| Crystal | Space group | Case | Theory | Remark | Result |
|---|---|---|---|---|---|
| amorphous InGaZnO4 with a low mass density of 5.24 g cm⁻³ | - | O atom (neighbours Ga at 1.80 Å (which has 4 O), Zn at 1.92 Å (4 O), In at 2.16 Å (5 O); 3.18 Å from the defect) at an O vacancy holding one H (charge +1; as H on metal; the missing O was bonded to 2 In, 1 Ga and 1 Zn; nearest metals Ga at 1.8 Å, Zn at 2.0 Å, In at 2.5 Å, In at 3.1 Å and In at 3.7 Å) | r2SCAN meta-GGA | not checked against measurements; a learned potential made the glass; without the cell's charged background, about 0.2 eV higher per unit of positive charge; with the core hole its sign may differ | initial-state O 1s binding-energy shift (relative to its element's mean in the defect-free film) -0.81 eV; initial-state O 1s binding-energy shift (relative to the same atom without the defect) -0.63 eV |
| lattice diffusion of S in fcc Cu | - | - | r2SCAN meta-GGA | this method missed its lab check | energy of the substitutional S above the most stable state of S there 0.00 eV; energy of the pair of substitutional S and a vacancy on Cu sites above the most stable state of S there 0.73 eV |
| cleavage of the Si–N bond of the silicon nitride cluster model Si(NH2)3-NHSiH3 by NH3 in aqueous solution | - | explicit solvation by 3 further H2O, 1 mol dm⁻³ etchant, by an associative mechanism | PBE0-D3(BJ)/SMD//B3LYP-D4 | this method missed its lab check; in ωB97M-V/SMD it lies below a neighboring minimum, so is no barrier from that side | Gibbs energy of the second transition state relative to the separated reactants (H transfer, 25 °C) 83.9 kJ/mol |
| AlHF2* → AlF2* + H* on Mo(110) | - | - | rev-vdW-DF2 | this method puts whole depositions too far uphill; a bond is so stretched that an adsorbate may be little more than its pieces | reaction energy (each species adsorbed separately) -0.01 eV |
| bare Mo(110) versus amorphous Si3N4 with 4.3 NH2 and 4.3 NH per nm² | - | initial uptake of MoOF4 after the inhibitor aniline (100 Pa; a full layer wherever it stays), precursor at 10 Pa | transition-state theory on r2SCAN+rVV10 (no better than guessing on published processes) | this method missed its lab check on sticking probabilities; first steps on ideal surfaces, not a film's selectivity; one patch of a glass that a learned potential made; the slab has a lower form; this approach missed its lab check on selectivity | log10 of the uptake rate on Mo(110) over that on Si3N4 (250 °C) 0.0 |
| cleavage of the Al–N bond by H2SO4 in water for the Al(OH)2(H2O)-NHAl(OH)2(H2O) cluster model of AlN | - | with 3 extra waters treated explicitly, 1 mol L⁻¹ preassembled etchant, metal first coordinates the incoming group | ωB97M-V/C-PCM//B3LYP-D4 | this method missed its lab check; the change with temperature is unreliable; the metal has fewer neighbors than in many solids, so may react far more easily than its film; the metal may hold too few waters; ωB97M-V's barriers on metals are below measured ones; forms with a further bridge, which can be much lower, were left out | log10 of the Eyring rate per bond in s⁻¹ (80 °C, 1 mol/L of preassociated etchant) -0.8; log10 of the Eyring rate per bond in s⁻¹ (160 °C, 1 mol/L of preassociated etchant) 2.0 |
| W | No. 229 | freestanding 1.83 nm thick membrane with (111) surface orientation, made, 20 atomic layers thick, [1-21] transport direction, T = 300 K | r2SCAN meta-GGA | not checked against measurements | ballistic conductance per width (Fermi level shifted by -0.2 eV) 10.2 G₀/nm; ballistic conductance per width (Fermi level shifted by -0.1 eV) 10.8 G₀/nm; ballistic conductance per width (Fermi level shifted by +0.1 eV) 7.88 G₀/nm; ballistic conductance per width (Fermi level shifted by +0.2 eV) 8.29 G₀/nm |
| the gas-phase dissociative electron attachment e⁻ + TaO(OMe) → Ta(OMe) + O⁻ | - | - | PBE0-D3(BJ)//ωB97X-D3(BJ) | not checked against measurements | thermochemical threshold energy at 0 K 6.71 eV |
| monoclinic HfO2 | P21/c | interstitial Ru, net spin 2 μB at charge +4 and 1 μB at charge +3 | HISS | an unsure charge correction; the host also self-traps holes; such values missed their lab check | vertical emission energy if radiative (hole capture at charge +3) 0.31 eV; vertical photoionization energy (hole release from charge +4) 2.34 eV |
| Σ75 (7-51)[11-2] symmetric tilt grain boundary in rock-salt TaC | - | - | RPBE | not checked against measurements; a lower structure may exist; may depend on the cell's size | work of separation 2.74 J/m² |
| aqueous cleavage of the Ge-H bond of GeH(GeH3)2-H (a cluster model of germanium) by OH⁻ with N(CH3)4⁺ | - | extra explicit H2O: 3, etchant: 1 mol/L, preassociated, pathway: direct, no adduct | ωB97M-V/C-PCM//B3LYP-D4 | this method missed its lab check; the change with temperature is unreliable; rough, as its top isn't a saddle; ωB97M-V's barriers for Ge and SiGe are far above those from measured etch rates | log10 of the Eyring rate per bond in s⁻¹ (80 °C, 1 mol/L of preassociated etchant) -6.9 |
| Mo_Ru substitution at the Σ3 (112)[1-10] STGB in CsCl-type RuAl | - | 1.15 solutes per nm² of boundary | r2SCAN meta-GGA | not checked against measurements | segregation energy from the same sort of site in bulk RuAl (negative if bound) (most stable site) -0.69 eV |
| bare α-Al2O3(0001) | - | surface Al atom (bonded to 3 O, and to C of the adsorbate; 0.7 Å above the adsorbate-free surface's top heavy atom) beside reacted SiMe3F (split into C2H6FSi (on Al and O) and CH3 (on Al)), coverage 0.73 per nm² | PBEsol ΔSCF on r2SCAN+rVV10 geometries | its lab check passed, but had no case like this; its calibration, in a metal, may not carry over; other products may be lower | core-level Al 2p3/2 binding energy (from the vacuum level of the adsorbate-free surface, calibrated to one measured line) 77.97 eV |
| 4H-SiC | No. 186 | cobalt replacing silicon (Co_Si), 4H structure, defect on Si_h with net charge -2 and 3 unpaired electrons | HSE06 hybrid DFT | from a small supercell, whose images affect the defect strongly | on-site force constant of Co (softest direction) 15.4 eV/Å²; on-site force constant of Co (intermediate direction) 15.7 eV/Å²; on-site force constant of Co (stiffest direction) 15.7 eV/Å² |
| 2H-AlN | - | yttrium replacing aluminum (Y_Al), neutral charge state, defect density 1×10²⁰ cm⁻³ | r2SCAN + T-matrix and Boltzmann transport | this method missed its lab check | lattice thermal conductivity at 300 K (perpendicular to c) 134 W/(m K); lattice thermal conductivity at 300 K (along c) 132 W/(m K) |
| the reaction Al(dmap)(CH3)* → Al(dmap)* + CH3* on Ni(111) | - | dmap: 1-dimethylamino-2-propoxide | optB88-vdW//rev-vdW-DF2 | the same calculation in rev-vdW-DF2 missed its lab check | activation barrier from the adsorbed reactant 0.44 eV |
| amorphous In-Ga-Zn oxide (In:Ga:Zn = 1:3:2) | - | O atom (bonded to 2 Ga and 1 Zn; 3.10 Å from the defect) at an O vacancy (charge +2; the missing O was bonded to 3 Ga; nearest metals Ga at 1.9 Å, Ga at 1.9 Å, Ga at 2.4 Å, Zn at 2.7 Å and Zn at 3.1 Å) | LAK on r2SCAN geometries | such values missed their lab check; a learned potential made the glass | quadrupole coupling C_Q of ¹⁷O 4.61 MHz |
| gas-phase dissociative ionization e⁻ + FeCpH → FeCp⁺ + H + 2 e⁻ | - | - | r2SCAN-D4//ωB97X-D3(BJ) | not checked against measurements | thermochemical threshold energy at 0 K 9.76 eV |
| uncharged 180° domain wall in an NbOI2-type monolayer of NbOCl2 | - | at +2% strain along the metal-oxygen chain axis with the other axis held, started between two pairs of chains, two walls per 2 cells | DFT (PBEsol) | not checked against measurements; the wall may be at a saddle, and functionals differ widely | wall energy (negative if stripes are preferred) 0.67 meV/Å; peak polar displacement between the walls as a share of the uniform layer's 1 |
| O2 adsorbed on tetragonal MoSi2(110) with mixed Mo/Si termination | - | - | rev-vdW-DF2 | this method missed its lab check on binding energies; some starts fell apart, so it may be short-lived | harmonic free energy of adsorption at 10 Pa (200 °C) -1.57 eV; harmonic free energy of adsorption at 10 Pa (300 °C) -1.32 eV; harmonic free energy of adsorption at 10 Pa (400 °C) -1.08 eV |
| C2H4 adsorbed on the Si-terminated CoSi2(111) surface | - | - | rev-vdW-DF2 | - | shortest bond from adsorbate C to surface Co 2.10 Å; shortest bond from adsorbate C to surface Si 2.15 Å; C-H bond length within the adsorbate 1.10 Å; C-C bond length within the adsorbate 1.50 Å |
| OH-terminated amorphous SiO2 (4.1 OH nm⁻²) | - | Cl atom (in Cl2Zr; bonded to Zr; one of 2 alike) of the adsorbed product of the step O-H* + O-ZrCl3* → (O)2ZrCl2* + HCl (earlier: ZrCl4 binds at O-H and loses Cl as HCl), adsorbed at a surface density of 0.69 × 10¹⁴ per cm² | r2SCAN+rVV10 | one small patch, and a learned potential made the glass; the surface is metastable, as it has a lower form; the product may have lower forms | bond length Cl-Zr 2.35 Å; height above the adsorbate-free surface's top heavy atom 2.7 Å |
| reaction Co(Me-amd)2(g) + SiH3CH3(g) → CoSi(s) + HMe-amd(g) + CH3NCNCH3(g) + C2H4(g) + 2 H2(g) | - | HMe-amd: N,N'-dimethylacetamidine, Me-amd: N,N'-dimethylacetamidinate | r2SCAN+rVV10//rev-vdW-DF2 | this method missed its lab check, putting depositions too far uphill | electronic reaction energy 0.46 eV; reaction free energy with each gas at 1 bar (200 °C) -1.51 eV; reaction free energy with each gas at 1 bar (300 °C) -1.88 eV; reaction free energy with each gas at 1 bar (400 °C) -2.25 eV |
| gaseous Pt(OH)2 | - | name: dihydroxoplatinum | binary-encounter-Bethe (BEB) theory on Hartree-Fock orbitals with an ωB97M-V threshold | not checked against measurements; its ionization threshold is unsure; Hartree-Fock's electronic state may differ from DFT's; a ground state's spin is unsure | total electron-impact ionization cross section at 70 eV 8.61 Å²; total electron-impact ionization cross section at 100 eV 8.75 Å²; total electron-impact ionization cross section at 200 eV 7.47 Å²; total electron-impact ionization cross section at 500 eV 4.67 Å²; total electron-impact ionization cross section at 1000 eV 2.90 Å² |
| abstraction reaction CuI(g) + CH3(g) → Cu(g) + CH3I(g) | - | - | ωB97X-D3(BJ) | - | C-I distance (new bond in the second product) 2.12 Å; C-I Mayer bond order (new bond in the second product) 1.05; Hirshfeld charge on the C in the second product -0.12 e |
| HfZrO4 | Pc | N on O's site, polar orthorhombic phase, Hf and Zr in alternate (001) planes, charge 0, spin 1/2, on the O site with 2 Hf and 1 Zr at a mean 2.11 Å, about C1 symmetry, nucleus: O with 2 Hf at 2.04 to 2.16 Å and 1 Zr at 2.15 Å, 2.67 Å from the atom with the most spin | r2SCAN on HSE06 geometries | this charge is never the stable one; in a test radical the isotropic part was over 25% off the all-electron value | isotropic ¹⁷O hyperfine coupling a -17.4 MHz; axial ¹⁷O hyperfine coupling b (A∥ = a + 2b) -8.40 MHz |
| gas-phase reaction V(NtBu)Cl3 → V(NtBu)Cl2 + Cl | - | - | a collision-limit estimate on ωB97M(2)//PBE0-D3(BJ) | not checked against measurements | log10 of an upper bound on the high-pressure rate constant in s⁻¹ (200 °C) -23.8; log10 of an upper bound on the high-pressure rate constant in s⁻¹ (300 °C) -16.5; log10 of an upper bound on the high-pressure rate constant in s⁻¹ (400 °C) -11.4 |
| a-Ga-Zn-O (cation ratio Ga:Zn = 1:5) | - | O atom (bonded to 4 Zn; 2.88 Å from the defect) at an O vacancy holding one H (charge +1; as H on metal; the missing O was bonded to 2 Ga and 1 Zn; nearest metals Ga at 1.7 Å, Zn at 1.8 Å, Ga at 3.0 Å, Zn at 3.5 Å and Zn at 3.5 Å) | r2SCAN meta-GGA | not checked against measurements; a learned potential made the glass; includes a lasting rearrangement of the glass; without the cell's charged background, about 0.2 eV higher per unit of positive charge; with the core hole its sign may differ | initial-state O 1s binding-energy shift (relative to its element's mean in the defect-free film) 0.09 eV; initial-state O 1s binding-energy shift (relative to the same atom without the defect) 0.03 eV |
| gas-phase ligand exchange Al(CH3CH(CH3)O)(CH3)2 + Si2H6 → AlH(CH3)2 + CH3CH(CH3)OSiH2SiH3 | - | - | r2SCAN-D4//ωB97X-D3(BJ) | not checked against measurements | reaction enthalpy at 298 K 65.9 kJ/mol |
| molybdenum in place of an niobium atom in amorphous NbN | - | averaged over sites | r2SCAN meta-GGA | not checked against measurements; a learned potential made the glass; sites were chosen for an easy hop of the host's atom | binding energy to a neighbouring Nb vacancy (positive if they attract) -0.17 eV |
| YNiSn | No. 62 | r2SCAN-relaxed structure, b < a < c | HSE06 hybrid DFT | - | ballistic conductance per area (across the (001) plane) 0.332 ×10¹⁵ S/m²; ballistic conductance per area (across the (100) plane) 0.390 ×10¹⁵ S/m²; ballistic conductance per area (across the (010) plane) 0.534 ×10¹⁵ S/m²; ballistic conductance per area (across the (110) plane) 0.494 ×10¹⁵ S/m²; ballistic conductance per area (across the (101) plane) 0.370 ×10¹⁵ S/m²; ballistic conductance per area (across the (011) plane) 0.501 ×10¹⁵ S/m² |
| GaAs | No. 216 | As substituting for Ga at the core of the As-core 90° Shockley partial, Burgers vector 1/6⟨112⟩, line along ⟨110⟩, glide plane (111), core structure: glide set, with the double-period reconstruction, one defect per 16.0 Å of line | HSE06 on r2SCAN geometries | not checked against measurements | most stable charge state (at the core, Fermi level at mid-gap) -2 e; most stable charge state (in the bulk, Fermi level at mid-gap) 1 e; transition level above the bulk valence band (+2/+1, in the bulk) 0.50 eV; transition level above the bulk valence band (+1/0, in the bulk) 0.86 eV |